Simulation summary

Q: What does HSE06 hybrid DFT give for BaZnO₂ (Cmcm) (-0.5% biaxial strain in the (001) plane)?
A: The theoretical band gap is 3.92 eV.

Task: estimate the HSE06 hybrid DFT result for HfNb₂Mo₃ (P4/mmm) (remark: doubtful: it includes the strain energy of another functional's geometry).
Answer: energy of formation -0.04 eV per atom